DFT results

Pd3Pt3In2 in #47
functional: DFT (r2SCAN)
mean atoms-in-molecules (AIM) charge on Pd: -0.18 e
mean atoms-in-molecules (AIM) charge on Pt: -0.50 e
mean atoms-in-molecules (AIM) charge on In: 1.01 e

Ni13Pd2 in P-1
functional: DFT (r2SCAN)
mean atoms-in-molecules (AIM) charge on Ni: 0.05 e
mean atoms-in-molecules (AIM) charge on Pd: -0.30 e

Ni3Te2 in Ibam
functional: DFT (r2SCAN)
mean atoms-in-molecules (AIM) charge on Ni: 0.06 e
mean atoms-in-molecules (AIM) charge on Te: -0.09 e

Pd3Au2Ge in Cmmm
functional: DFT (r2SCAN)
mean atoms-in-molecules (AIM) charge on Pd: -0.08 e
mean atoms-in-molecules (AIM) charge on Au: -0.16 e
mean atoms-in-molecules (AIM) charge on Ge: 0.55 e